clean Cu(111), reaction Pt(MeCp)Me3 → Pt(MeCp)Me2* + Me* (dissociative adsorption), in-plane supercell area 0.88 nm² | rev-vdW-DF2//r2SCAN+rVV10 (remark: not checked against measurements; other bonds change too) | reaction energy relative to the separated reactants -1.34 eV
the reaction C2* → 2 C* on Mo/Si-terminated tetragonal MoSi2(110) | RPBE//rev-vdW-DF2 (remark: not checked against measurements) | reaction energy with each species adsorbed separately -0.15 eV
the reaction cyclo[CH(O)CH2CH2CHCHCH2CH2CH]* → cod* + O* on Pt(111), cod: 1,5-cyclooctadiene | rev-vdW-DF2 (remark: not checked against measurements) | reaction energy with each species adsorbed separately -0.25 eV
loss of one H atom from adsorbed SiH2I2 to the Si/Ti-terminated Ti5Si3(0001) surface, leaving SiHI2* and H* | RPBE//rev-vdW-DF2 (remark: not checked against measurements; the program warned about an electronic state; an adsorbate has partly split) | reaction energy with each species adsorbed separately -1.22 eV
CH2CHNCH2* → CH2NCHCH* + H* on the Al-terminated Ni2Al3(10-11) surface | RPBE//rev-vdW-DF2 (remark: not checked against measurements) | reaction energy with each species adsorbed separately 0.29 eV
β-phase Si3N4(0001) with mixed surface termination, 6.0 NH2 plus 6.0 NH per nm², etch step (*N)2(*NH)Si(NH2) + HF(g) + MeOH(g) → (*N)2(*NH)SiF + CH3OH(g) + NH3(g) (HF replacing NH2, with MeOH as the proton's relay), 1.50 nm² slab cell | RPBE//r2SCAN+rVV10 (remark: not checked against measurements) | reaction energy ΔE = E(separated products) − E(separated reactants) -1.14 eV | reaction energy before product desorption, relative to the separated reactants -1.07 eV | desorption energy of the two gaseous products together -0.07 eV
amorphous Si2N2O with 1.7 × 10¹⁴ NH2/cm², 3.4 × 10¹⁴ OH/cm² and 3.4 × 10¹⁴ NH/cm², etch step (*NH)2(*O)SiF + HCl(g) → (*NH)(*O)SiClF + *NH2 (HCl breaking the Si-N back bond), before its 1.71 Å bond breaks, the reacting Si has bonded neighbors F at 1.59 Å, O at 1.64 Å and N at 1.69 and 1.71 Å, simulation cell area 1.18 nm² | HSE06-D3(BJ)//r2SCAN+rVV10 (remark: not checked against measurements; its edge-sharing tetrahedra may be unusually reactive; one patch of a glass that a learned potential made; one site of one small amorphous model; the surface is metastable, as it has a lower form) | reaction energy from separated reactants to product -0.66 eV
O2* → 2 O* on Rh(111) with 1.3 nm⁻² of preadsorbed hexafluoroacetylacetonate, 1.57 nm² cell, hfac: hexafluoroacetylacetonate | r2SCAN+rVV10//rev-vdW-DF2 (remark: not checked against measurements; the slab's lower magnetic state isn't used) | reaction energy with each species adsorbed separately -2.80 eV
surface reaction CH3N(CH)CH_ads → CH3NCH_ads + CH_ads at the Al/Ru-terminated (110) surface of RuAl | rev-vdW-DF2 (remark: not checked against measurements) | reaction energy with each species adsorbed separately -1.19 eV
decomposition of HCOOH* into COOH* and H* over Ir(211) with MeCp preadsorbed at 1.6 × 10¹⁴ cm⁻², slab cell with a surface area of 1.82 nm² | RPBE//rev-vdW-DF2 (remark: not checked against measurements) | reaction energy with each species adsorbed separately -1.04 eV
reaction AlH(EtCp)* → Al(EtCp)* + H* on Al-terminated NiAl(100) | rev-vdW-DF2 (remark: this method puts whole depositions too far uphill; an adsorbate's ring lies on the surface, and has nearly left its metal) | reaction energy with each species adsorbed separately 0.03 eV
fluorinated β-Ga2O3(010), with 11.6 F per nm², ligand transfer F* + Zn(CH3)2 → CH3* + ZnF(CH3), which hands CH3 to a top Ga atom (originally bonded to 3 F and 2 O), 1.37 nm² cell | HSE06-D3(BJ)//r2SCAN+rVV10 (remark: not checked against measurements; the product has a lower form; the surface is metastable, as it has a lower form) | reaction energy ΔE = E(separated products) − E(separated reactants) 0.50 eV | energy to desorb the gaseous product 2.23 eV
SiBr3N(CH3)2* → SiBr2N(CH3)2* + Br* on the Si-terminated Mo5Si3(110) surface | r2SCAN+rVV10//rev-vdW-DF2 (remark: not checked against measurements) | reaction energy with each species adsorbed separately -1.86 eV
the reaction TaCp(NH)* → Ta(Cp)* + NH* on N-terminated ε-TaN(10-11) | rev-vdW-DF2 (remark: this method puts whole depositions too far uphill) | reaction energy with each species adsorbed separately 0.04 eV
dissociation step *Hf(NH2)F2 → *HfF2 + *NH2 on the (100) facet of HfN terminated by both Hf and N | optB88-vdW//rev-vdW-DF2 (remark: this method puts whole depositions too far uphill) | reaction energy with each species adsorbed separately 0.54 eV
the reaction SiH3CH3* → CH3* + SiH3* on Si-terminated Mo3Si(110) precovered with 17.7 F per nm², 1.35 nm² cell | r2SCAN+rVV10//rev-vdW-DF2 (remark: not checked against measurements; the surface itself rearranges; the layer rearranges into a higher form than its reference, and a lower one may exist) | reaction energy with each species adsorbed separately 3.13 eV
reaction Al(N(CH3)2)(CH3)* → Al(N(CH3)2)* + CH3* on Al-terminated D023-ZrAl3(110) | RPBE//rev-vdW-DF2 (remark: this method puts whole depositions too far uphill) | reaction energy with each species adsorbed separately 0.57 eV
the reaction CH2CCHCCH* → CH2CCHC* + CH* on Sc/Si-terminated ScSi(010) (axes c < a < b) | optB88-vdW//rev-vdW-DF2 (remark: not checked against measurements) | reaction energy with each species adsorbed separately 0.40 eV
the reaction RhCl2* → RhCl* + Cl* on Al/Rh-terminated RhAl(110) precovered with 6.9 Al(CH3) per nm², 1.01 nm² cell | r2SCAN+rVV10//rev-vdW-DF2 (remark: this method puts whole depositions too far uphill; an adsorbed state may be short-lived; only a state on top of the layer, and a chemisorbed one may have been missed; the layer rearranges into a higher form than its reference, and a lower one may exist) | reaction energy with each species adsorbed separately -4.66 eV
Si(001)-(2×1) with SB steps lacking rebonded edge atoms and H passivation away from the reaction site, reaction SiCl3* + H* → SiCl2* + HCl(g) (elimination from an adsorbed fragment; the group's Cl leaves with the other site's H) at two neighbouring atoms of a step's edge (Si-SiCl3 and Si-H), in-plane supercell area 4.73 nm² | rev-vdW-DF2//r2SCAN+rVV10 (remark: not checked against measurements; the path's product lies well above the lowest) | energy of reaction to the separated products 2.78 eV | ΔE_rxn (adsorbed products, before desorption) 2.52 eV | desorption energy of the volatile product 0.26 eV
the reaction SiClN(CH3)2* → N(CH3)2* + SiCl* on Si-terminated HfSi(210) (axes b < c < a) | RPBE//rev-vdW-DF2 (remark: not checked against measurements) | reaction energy with each species adsorbed separately 0.40 eV
reaction of adsorbed SiI with adsorbed H to give adsorbed HI and adsorbed Si on the (110) surface of CoSi2 terminated by both Co and Si | r2SCAN+rVV10//rev-vdW-DF2 (remark: not checked against measurements) | reaction energy with each species adsorbed separately 1.60 eV
amorphous Zr2Al2O7, reaction Zr-O + HCl → Zr-Cl + H-O of one molecule with one Zr-O bond, mean over 3 typical bonds | rev-vdW-DF2 on r2SCAN+rVV10 geometries (remark: the same calculation in r2SCAN+rVV10 missed its lab check on reaction energies; a learned potential made the glass; the search is unsure in glasses with a metal; many such bonds gave no path; at some sites the attacked bond doesn't fully break; at some sites it includes a lasting rearrangement of the glass) | reaction energy relative to the gas-phase molecule and the pristine glass (negative = exothermic) 2.22 eV
reaction H2* + I* → HI* + H* on Si-terminated ZrSi2(021) (axes c < a < b) | optB88-vdW//rev-vdW-DF2 (remark: not checked against measurements) | reaction energy with each species adsorbed separately 0.97 eV